Calculated properties

2H-AlN, complex of S substituting for N and a missing Al atom (SN–VAl), total magnetization (μB): 2 for q = 0, 1 for q = -1, metastable minimum for q = -1 by HISS (remark: such barriers missed their lab check, and real ones can be far lower) -> nonradiative hole capture barrier in the Marcus approximation, charge state -1 before capture 0.81 eV
theta-Al2O3 in C2/m, No. 12, missing O atom (VO), O site with Al coordination number 3 and average bond distance 1.79 Å, supercell moment 0 μB for charge 0, 1 μB for charge -1 by HSE06 (remark: from an extrapolated curve; such barriers missed their lab check, and real ones can be far lower) -> Marcus-theory energy barrier to electron capture, initial charge 0 0.26 eV
bixbyite In2O3 in Ia-3, Mo on In's site next to a vacancy of In, on the In site with 6 O neighbours at a mean 2.19 Å and the In site with 6 O neighbours at a mean 2.19 Å, net spin 1 μB at charge +3 and 0 μB at charge +2 by DD-r²SCAN (remark: one charge is never the lowest (negative U); the host also self-traps holes; such barriers missed their lab check, and real ones can be far lower) -> nonradiative hole capture barrier in the Marcus approximation, charge state +2 before capture 0.02 eV
monoclinic ZrO2 in P21/c, As on Zr's site, net spin 1 μB at charge -2 and 0 μB at charge -3 by r2SCAN (remark: one charge is never the lowest (negative U); the same atoms are lower as another defect; the host also self-traps holes; from an extrapolated curve; such barriers missed their lab check, and real ones can be far lower) -> nonradiative hole capture barrier in the Marcus approximation, charge state -3 before capture 2.37 eV
4H-SiC in P63mc, B on Si's site, on the hexagonal site of Si, net spin 1 μB at charge 0 and 0 μB at charge -1 by HISS (remark: the carrier changes its orbital on the way; from an extrapolated curve; such barriers missed their lab check, and real ones can be far lower) -> Marcus-theory energy barrier to electron capture, initial charge 0 0.68 eV, nonradiative hole capture barrier in the Marcus approximation, charge state -1 before capture 0.06 eV
hexagonal GaN, complex of Li substituting for Ga and the Be interstitial (Li(Ga)–Be(i)), M_tot = 1 μ_B at q = +1, M_tot = 0 μ_B at q = 0 by DD-r²SCAN (remark: it has rearranged away from the named sites; the same atoms are lower as another defect; from an extrapolated curve; such barriers missed their lab check, and real ones can be far lower) -> Marcus-theory energy barrier to electron capture, initial charge +1 2.32 eV, hole capture barrier Eb (classical, CCD, initial charge state q = 0) 0.01 eV, nonradiative hole capture barrier in the Marcus approximation, charge state 0 before capture 0.01 eV